Cu₂PbTe₃ [Cm, no. 8] / DFT-r2SCAN / electronic DOS in a window of about ±0.4 eV centered on the Fermi energy: 0.513 states/eV per atom / highest zone-center phonon frequency of the computed cell: 171.3 cm⁻¹
TaWSe₂Te₂ [P3m1, no. 156], -0.5% biaxial strain in the (0001) plane / rVV10 / electronic DOS in a window of about ±0.2 eV centered on the Fermi energy: 0.529 states/eV per atom / energy relative to the unstrained structure: 0.646 meV per atom / average in-plane stress (tensile positive): -0.804 GPa
Y2AuGe [Amm2] / DFT-r2SCAN / lowest ω_opt(Γ) (< 0 if imaginary): 85.01 cm⁻¹
AuHg2BSe2S2 [Pmn21] / DFT-HSE06 / theoretical minimum vertical band gap: 1.395 eV
V₂WMo [Fm3̄m, no. 225], at 6 GPa / DFT-PBEsol / lowest ω_opt(Γ) (< 0 if imaginary): 203.6 cm⁻¹
Ga2Al3As3Sb2 [Imm2], -1.5% biaxial strain in the (001) plane / DFT-r2SCAN / lowest ω_opt(Γ) (< 0 if imaginary): 53.74 cm⁻¹
Zr₂CO [R3̄m, no. 166] / DFT (LDA) (remark: without LO-TO splitting) / highest phonon wavenumber at q = 0 (without LO–TO splitting): 655 cm⁻¹
Ba2ZrPdO6 [Fm-3m] / DFT-r2SCAN (remark: doubtful) / hole effective mass mh* harmonically averaged over directions: 2.603 m_e